(001)-oriented SnF4 surface, reaction Sn* + F* + HCl(g) → SnCl* + HF(g) at a top Sn atom (originally bonded to 6 F), cell area 1.65 nm² / ωB97M-V//r2SCAN+rVV10 (remark: not checked against measurements) / ligand-uptake reaction energy: -0.36 eV
isolated Mg⁰–Tl⁰ atom pair, collision: head-on, energy: CM frame, electronic state: lowest found / scalar-relativistic ωB97M-V (remark: not checked against measurements) / distance of closest approach r_0 at E = 1000 eV: 0.563 Å / distance of closest approach r_0 at E = 3000 eV: 0.3899 Å
Ru(0001) (clean surface), surface Ru atom (bonded to 9 Ru, and to Cl of the adsorbate; level with the adsorbate-free surface's top heavy atom; one of 3 alike) beside intact adsorbed SiHCl3, 0.99 nm⁻² coverage / r2SCAN+rVV10 (remark: at best metastable, as a reacted form is lower) / shortest Ru–Ru bond length: 2.58 Å / longest Ru–Ru bond: 2.75 Å / Ru–Cl bond length to the adsorbate: 2.68 Å
methylated amorphous SiO2 (a model of SiOCH), with 2.8 Si-CH3 and 1.4 OH per nm², reaction imidazole → N2C3H3* + H* (by N-H scission, opening one of the surface's Si-O bonds), 1.45 nm² cell, gas at 10 Pa / transition-state theory on rev-vdW-DF2//r2SCAN+rVV10 (remark: this method missed its lab check on sticking probabilities; a lower path may exist; one patch of a glass that a learned potential made; the product can fall back, so it assumes a further step that takes 1 s; the slab may have a lower form; with estimated vibrations) / log10 of the site-normalised net rate (s⁻¹) at 150 °C, parallel reactions not considered: -24.7 / log10 of the site-normalised net rate (s⁻¹) at 250 °C, parallel reactions not considered: -22.6 / log10 of the site-normalised net rate (s⁻¹) at 350 °C, parallel reactions not considered: -21.2 / log10 of the site-normalised net rate (s⁻¹) at 450 °C, parallel reactions not considered: -20.1
gaseous AlH2Me, name: dihydrido(methyl)aluminium / binary-encounter-Bethe (BEB) theory on Hartree-Fock orbitals with an ωB97M-V threshold (remark: not checked against measurements) / σ_ion (total, electron impact, 12 eV): 0.285 Å² / σ_ion (total, electron impact, 15 eV): 1.15 Å² / σ_ion (total, electron impact, 20 eV): 3.13 Å² / σ_ion (total, electron impact, 30 eV): 5.49 Å² / σ_ion (total, electron impact, 50 eV): 7.00 Å² / σ_ion (total, electron impact, 70 eV): 7.09 Å²
Rh (space group Fm-3m), free-standing 0.76 nm thick (100) film, 4 atomic layers, 300 K, current along [011] / r²SCAN (remark: not checked against measurements; magnetic here, unlike the bulk, perhaps spuriously; functionals differ widely on its moments) / ballistic electrical conductance per unit width with a rigid -0.2 eV shift of the Fermi level: 17.4 G₀/nm / ballistic electrical conductance per unit width with a rigid -0.1 eV shift of the Fermi level: 16.4 G₀/nm / ballistic electrical conductance per unit width with a rigid +0.1 eV shift of the Fermi level: 18.9 G₀/nm / ballistic electrical conductance per unit width with a rigid +0.2 eV shift of the Fermi level: 19.8 G₀/nm
gas-phase reaction La(OEt)3 → La(OH)(OEt)2 + C2H4 / PBE0-D3(BJ) (remark: not checked against measurements) / reaction enthalpy ΔH_r at T = 298 K: 72.9 kJ/mol / reaction entropy ΔS_r (298 K, 1 bar): 156 J/(mol K)
MoSi2 (space group #139), random distribution of silicon vacancies, c = 3.2/100 per lattice site, or 5% relative to Si sites only / GGA-PBEsol / root-mean-square displacement of atoms from their ideal lattice positions: 0.05 Å / largest principal strain against the perfect crystal at equal volume (in any cell, uncertain by up to 2 points): 1.0 %
SiO2 on Si(001) (model 2), added N atom (bonded to 2 H at 1.00 to 1.01 Å and 1 Si at 1.72 Å; 0.4 Å into the amorphous SiO2 from the interface) at a regular Si-Si bond with added H and NH2 (charge 0; 0.4 Å into the Si from the interface) in a stack / PBEsol ΔSCF on HSE06 geometries (remark: atoms' shifts narrowly missed their lab check; one small model of the interface) / N 1s BE (vs. Si VBM, calibrated to one measured peak): 398.25 eV
dissociative electron attachment to gas-phase SiCl(SH) producing SiCl⁻ and SH / B2GP-PLYP-D3(BJ)//ωB97X-D3(BJ) (remark: not checked against measurements) / thermochemical reaction threshold ΔE(0 K): 2.43 eV
gas-phase dissociative ionization e⁻ + TiCl4(NCMe) → TiCl3(NCMe) + Cl⁺ + 2 e⁻, NCMe: acetonitrile / PBE0-D3(BJ)//ωB97X-D3(BJ) (remark: not checked against measurements) / thermochemical reaction threshold ΔE(0 K): 16.05 eV
HCOO/Ir(211) / RPBE//rev-vdW-DF2 (remark: the same calculation in rev-vdW-DF2 missed its lab check) / formation energy (gas-phase references: H2O, CH4, H2): 1.18 eV